Calculated properties

LDA predicts that In₄P₃As (space group P3m1) has an electron effective mass m* of 0.03 m₀.